Task: estimate the DFT (r2SCAN) result for CrB-type SrGe (Cmcm).
Answer: formation enthalpy -0.72 eV atom⁻¹